Calculated properties

At the r²SCAN+rVV10 level, the band of the O-H stretch of hydrogen-bonded OH2 bonded to Al (the highest in wavenumber of 6 such; one mode per cell) on AlN(0001) surface with 75% of the surface Al sites terminated by OH and 25% by H2O (supercell cross-section 1.0 nm²) (remark: the slab has an unscreened polarization field; noisy force constants) shows a harmonic wavenumber of 3319 cm-1 and a harmonic wavenumber with D in place of H of 2416 cm-1.
At the harmonic transition-state theory on r²SCAN+rVV10//rev-vdW-DF2 level, the reaction Al(Me-amd)I* → AlI* + Me-amd* on Al/Rh-terminated RhAl(110) (Me-amd: N,N'-dimethylacetamidinate) (remark: the same calculation in rev-vdW-DF2 missed its lab check on barriers; DFT didn't follow the whole path) shows a log10 of the backward rate constant in s⁻¹ (300 °C, per site at unit coverages) of 10.9.
At the r2SCAN level, an excess hydrogen atom in a-WSi2 (in one cell, at the highest saddle of the easiest endless path, with nearby atoms W 1.82, W 1.85, Si 2.01, Si 2.05 Å away, without zero-point energy) (remark: not checked against measurements; a cell of the glass isn't fully settled; for H in metallic glasses such barriers are mostly above the measured ones; a learned potential made the glass) shows an activation energy of permeation (per atom, from H2 gas) of 1.07 eV and an activation energy of diffusion of 1.00 eV.
At the PBE0-D3(BJ) level, gaseous Zn(dmp)2 (dmp: 3-dimethylaminopropyl) shows a Zn-C distance (centre to ligand) of 1.984 Å, a Zn-N distance (centre to ligand) of 2.370 Å, an intrinsic atomic orbital charge on the central Zn of 1.24 e and a Bader charge on the central Zn of 0.87 e.
At the LDA level, wurtzite AlN with Sr on 4.17% of the cation sites and Sn on 4.17% of the cation sites (stress-free, one quasi-random Al44Sr2Sn2N48 cell) (remark: the same calculation in r2SCAN+rVV10 missed its lab check) shows an electromechanical coupling kt² of 8.0 %.
According to scalar-relativistic PBE0, an isolated system of one neutral manganese atom and one neutral bismuth atom (lowest electronic state found, relative to the separated-atom limit) (remark: not checked against measurements; lacks spin-orbit coupling, which matters here) has an interaction energy (1.6 Å apart) of 16.68 eV, an interaction energy (1.8 Å apart) of 6.760 eV, an interaction energy (2 Å apart) of 2.063 eV, an interaction energy (2.2 Å apart) of 0.037 eV and an interaction energy (2.4 Å apart) of -0.706 eV.
According to DD-RSH-CAM, a magnesium atom occupying a gallium lattice site (Mg_Ga) in α-Ga2O3 (remark: this method missed its lab check) has a lowest stable charge of -1 e.
According to rev-vdW-DF2, a single C-for-Si substitution 3.1 Å beneath the terminating Ni layer of δ-Ni2Si(100) (b < a < c setting) has a height of C above the clean surface's top atoms of -3.13 Å, a displacement of C from the lattice site of 0.22 Å, a distance from C to the nearest Ni of 1.94 Å, a Bader charge of C of -0.71 e and a largest displacement of a host atom of 0.49 Å.
At the B2GP-PLYP-D3(BJ)//ωB97X-D3(BJ) level, NH2⁻ formation from Zn(NH2)2 by gas-phase DEA with loss of neutral Zn(NH2) (remark: not checked against measurements) shows a thermochemical threshold energy at 0 K of 2.95 eV.
At the r2SCAN level, amorphous indium gallium zinc oxide (In:Ga:Zn = 3:1:1 in atomic ratio) with interstitial hydrogen (charge state -1, hydroxyl group, bonds O–Ga 1.93 Å, O–In 2.27 Å, O–Zn 2.28 Å, nearest H···O contact 1.55 Å) (remark: a learned potential made the glass; this method's wavenumbers just missed their lab check) shows a harmonic O-H stretch wavenumber of 2887 cm-1, a O-H bond length of 1.004 Å and a Bader charge of H of 0.62 e.
According to r2SCAN, the Al (210) surface (Fm-3m) (slab thickness 16.1 Å, relaxed 1×1 surface cell, interlayer spacing at the cut 0.89 Å, Al at a depth of 0.69 Å from the outermost atom) has an outward displacement from the bulk site of 0.10 Å, a lateral displacement from the bulk site of 0.03 Å, a Bader charge of 0.16 e and a shortest Al-Al distance of 2.755 Å.
At the r2SCAN level, an O atom (bonded to 3 In at 2.04 to 2.13 Å) (the higher in coupling of 2 such) in amorphous InGaZnO4 of low density (4.75 g/cm³) (defect-free, quenched sample 4) (remark: such values missed their lab check; a learned potential made the glass) shows a quadrupole coupling C_Q of ¹⁷O of 5.17 MHz and a field-gradient asymmetry η of 0.56.